Simulation summary

At the r²SCAN level, Pd6PtGa2 in Fmmm shows a mean interband ε2 from 800 to 2500 nm of 37.